crystal; symmetry; method; n_∞; electronic dielectric constant; n(589 nm); birefringence Δn at long wavelengths; birefringence at 589 nm; Abbe no.
Rb3GeS3; C2/m, no. 12; r²SCAN+rVV10 shifted to the HSE06 gap; 1.97; 3.88; 2.05; 0.023; 0.006; 15
Li2CoMnCl6 (lithium cobalt manganese chloride); R3, no. 146; r²SCAN+U shifted to the HSE06 gap; 1.81; 3.27; 1.84; 0.004; 0.006; 35